Simulation summary

formula  space group  case  functional  remark  result
W in place of one Cu atom 3.7 Å below the Cu(110) surface  -  -  RPBE on rescaled rev-vdW-DF2 geometries  the same calculation in rev-vdW-DF2 missed its lab check on pure metals  W_Cu defect formation energy with chemical potentials from solid W and solid Cu 2.08 eV
Pca2₁ Hf₀.₅Zr₀.₅O₂ with 18.8% In on cation sites, compensated by vacancies on 4.69% of O sites  -  fully relaxed, single Hf₁₃Zr₁₃In₆O₆₁ SQS  r2SCAN+rVV10  the polar phase is strongly distorted; a more distorted form of the stress-free polar phase is lower  mass per unit volume 7.968 g/cm3; effective phonon frequency of the polar modes 274 1/cm
dissociation of adsorbed CHNH₂ into adsorbed CHNH and adsorbed H on the Si-terminated (021) surface of C49-TiSi₂ (indexed with a < c < b)  -  -  RPBE//rev-vdW-DF2  the surface itself rearranges  activation energy from the adsorbed reactant 1.04 eV
fluorinated β-Ga2O3(010), with 11.6 F per nm²  -  reaction Ga* + 3 F* + 2 C2H6(g) → Ga vacancy + GaF(C2H5)2(g) + 2 HF(g) at a top Ga atom (originally bonded to 3 F and 2 O), 1.37 nm² cell  HSE06-D3(BJ)//r2SCAN+rVV10  r2SCAN+rVV10 missed its lab check on which materials etch; the surface is metastable, as it has a lower form  energy of the overall reaction per atom removed 5.90 eV
4H-SiC (P63mc) with In on 2.08% of the C sites (1.0×10²¹ cm⁻³)  -  periodic array of neutral dopants, site beside 4 Si (hexagonal), at the undoped r2SCAN lattice, site symmetry 3m, no spin-orbit coupling  TASK on r2SCAN geometries  not checked against measurements; another form is close in energy, and other methods may prefer it  calculated majority-spin in-gap impurity band centroid above the valence band edge 1.41 eV; calculated energy of the in-gap impurity band bottom in the majority-spin channel with respect to the valence band edge 1.25 eV; calculated energy above Ev of the top of the majority-spin impurity band in the band gap 1.54 eV; fractional occupancy f of the majority-spin impurity band within the gap 100 %; fraction of the majority-spin in-gap impurity band localized on In 32 %; contribution of the atoms neighboring In to the majority-spin in-gap impurity band 24 %
(OH + H)/Ge(100)-(2×1) with one pair on every dimer and all pairs oriented alike along the row  -  gain peak (mostly the antisymmetric C-H stretch of CH3 bonded to N; the highest in wavenumber of 3 such) in the infrared difference spectrum (after less before, reacting groups only, field normal to the surface, 20 cm-1 line width) of the step O-H* + Hf(NMe2)4 → O-Hf(NMe2)3* + HNMe2, in-plane cell area of 1.3 nm²  r2SCAN+rVV10  the product may have lower forms  wave number (harmonic) 3079 1/cm
alpha-cristobalite SiO₂ (101) surface carrying 4.9 × 10¹⁴ single silanols/cm²  -  band of the wag of SiH2 bonded to I and O (mixed with the bend of OH bonded to Si; one mode per cell) at the reacting site before the step O-SiH2I* + H2O → O-SiH2(OH)* + HI (earlier: SiH2I2 binds at O-H and loses I as HI), in-plane cell area of 1.6 nm²  rev-vdW-DF2  not checked against measurements  absolute IR intensity A per cell (E-field perpendicular to the surface) 99 km/mol
the reaction SiI3OH* → SiI2OH* + I* on Si-terminated Mo3Si(110)  -  -  r2SCAN+rVV10//rev-vdW-DF2  the same calculation in rev-vdW-DF2 missed its lab check; the barrier may be too low, as DFT didn't follow the whole path  activation energy from the adsorbed reactant 0.38 eV; energy of the activated complex relative to the reactant in the gas phase -1.90 eV
the aqueous cleavage of the Si-C bond of Si(OH)3-CH2OH (a cluster model of a low-k film, as made or after a plasma) by OH⁻  -  3 further explicit waters, etchant at 1 mol/L, associative path  ωB97M-V/C-PCM//B3LYP-D4  this method missed its lab check  Gibbs energy change ΔG for forming the prereaction complex from the separated reactants at 25 °C -12.8 kJ/mol; ΔG_TS1 relative to the sum of the isolated reactants (Si–O bond making, T = 25 °C) 29.9 kJ/mol; Gibbs free energy of the intermediate (adduct) relative to the separated reactants at 25 °C 4.1 kJ/mol; Gibbs free energy change ΔG on going from the separated reactants to the second TS (Si–C scission and hydrogen transfer) at 25 °C 92.9 kJ/mol; Gibbs free energy of the product complex relative to the separated reactants at 25 °C -131.8 kJ/mol
a parallel bilayer of WSe2 sliding from AbA BcB to AbA CaC stacking  -  sites lettered from the bottom, anions in capitals  LDA  not checked against measurements; the LDA lacks long-range dispersion  Eb 12.55 meV/Å^2
wurtzite gallium nitride  -  As replacing N complexed with a H interstitial, charge +1, Cs symmetry, local vibrational mode: the 4th highest of 4, mostly of atoms other than the defect's H, in a phonon gap  r2SCAN  its lab check passed, but had no case like this  wave number within the harmonic approximation 411 1/cm; wavenumber ν̃ in the harmonic approximation for ²H on the defect's H site 401 1/cm; harmonic vibrational frequency with one ¹⁴N atom 1.03 Å from the defect's H replaced by ¹⁵N 402 1/cm
beta-Si3N4  P63/m  Nb on Si's site, net spin 0 μB at charge -3 and 1 μB at charge -4, in a metastable form at charge -3  HISS  one charge is never the lowest (negative U); an unsure charge correction  ΔQ (-3/-4) 1.57 amu^½ Å; ΔR_max between charge states -3 and -4 0.13 Å
wet-chemical oxidation of the Ge-H bond in Ge(OH)₃-H with an aqueous H₂O₂ solution  -  3 extra explicit H2O, [etchant] = 1 M, multistep oxidation, not the lowest path found  ωB97M-V/SMD//B3LYP-D4  this method missed its lab check; probably too high, as this functional overestimates saddles with a long O-O bond; ωB97M-V's barriers for Ge and SiGe are far above those from measured etch rates  effective activation Gibbs energy at 25 °C (maximum rise above the lowest preceding minimum, reactants included) 141.9 kJ/mol
amorphous InGaZnO4 with 6.9 OH per nm²  -  etch step *Ga + *OH + HF(g) + HF(g) → *Ga-F + HF(g) + H2O(g) (HF turning OH into H2O, with a second HF as the proton's relay, with its F going to Ga), 1.16 nm² cell  r2SCAN+rVV10  one patch of a glass that a learned potential made; the saddle covers only a later part of the step; the surface is metastable, as it has a lower form  r(Ga-F) at the TS, bond formed 2.30 Å; r(F-H) at the TS, bond formed 1.00 Å; r(O-H) at the TS, bond formed 0.98 Å; F-H distance at the transition state, a bond that the reaction breaks, shorter of two 1.37 Å; F–H distance at the saddle point, longer of two bonds broken by the reaction 1.71 Å; oxygen-gallium distance in the transition-state geometry, for the bond that breaks 1.92 Å
monoclinic HfO₂(1̄11) hydroxylated to 2.3 bridged and 2.3 terminal OH groups/nm²  -  N atom (in C4H12NSi; bonded to 2 C and Si, and to Hf of the surface) of the adsorbed product of the step O-H* + SiMe2(NMe2)2 → O-SiMe2(NMe2)* + HNMe2, 0.76 nm⁻² coverage  HSE06 ΔSCF on r2SCAN+rVV10 geometries  not checked against measurements; the product may have lower forms  change in N 1s binding energy from that of N bonded to one Si and 2 C in bis(dimethylamino)dimethylsilane vapour 0.38 eV
adsorbate-free cubic-phase TaN(100) with structural distortion  -  C atom (in C6H15NSi; bonded to 3 H and C; one of 4 alike) of reacted SiH3(NiPr2) (split into C6H16NSi (on N and Ta) and H (on Ta)), 0.65 nm⁻² coverage  r2SCAN on r2SCAN+rVV10 geometries  the thin slab distorts; the surface is metastable, as it has a lower form; other products may be lower  Bader atomic charge q(C) in the electronic ground state -0.01 e; max–min spread in initial-state C 1s chemical shifts among like atoms 0.68 eV